compound; space group; case; theory; remark; result
Er2FeGa8; P4/mmm; -; DFT-r2SCAN; -; bulk modulus B 82 GPa
KHoTe2; R-3m; -; DFT-HSE06; 4f levels left out; calculated VBM–CBM gap 1.93 eV
CaAl2Ge2; P-3m1; -; DFT-r2SCAN; -; average vacancy-set energy 2.15 eV
Rb3ReN3; P21/c; H interstitial (H_i); the study of a defect (r²SCAN, against HSE06's band edges); -; "E_f(H_i⁺, EF = E_VBM) 0.13 eV; E_f(defect) at EF = (EV + EC)/2 for the most favorable chemical potentials 1.16 eV"